{"compound": "Ge11C", "space_group": "P3m1", "method": "PBE", "elastic constant C33 [GPa]": 165.4, "elastic constant C44 [GPa]": 38.67}
{"compound": "Co₇PdSi₄", "space_group": "Pmm2", "method": "PET-OMat-S (machine-learned potential)", "volume [Å³ per atom]": 11.3}
{"compound": "Mg₂O₅Zn₃", "space_group": "R3m", "method": "PBEsol", "electron effective mass [electron masses]": 0.22}
{"compound": "Ge3Si3P8", "space_group": "C2", "method": "PBEsol", "mean distance from the P site to its 3 nearest neighbours [Å]": 2.310}
{"compound": "Pb₅STe₄", "space_group": "I4/mmm", "system": "biaxial ε∥ = +0.75%, (001) plane", "method": "GFN1-xTB (tight binding)", "energy relative to the unstrained cell [meV/atom]": 2.566, "mean in-plane stress, positive in tension [GPa]": 1.882}
{"compound": "W6CoPt", "space_group": "P4/mmm", "method": "BLYP", "magnetic moment [μB per atom]": 0.09}
{"compound": "AuO2", "space_group": "Cmcm", "system": "+1.6% uniaxial strain along [100]", "method": "PBE+D4", "density of states within about 0.2 eV of the Fermi level [states/eV per atom]": 0.772}
{"compound": "Co₃Fe₂Ni₂", "space_group": "I4mm", "system": "uniaxially strained by +2.4% along [110]", "method": "PET-OMat-S (machine-learned potential)", "volume [Å³ per atom]": 11.1}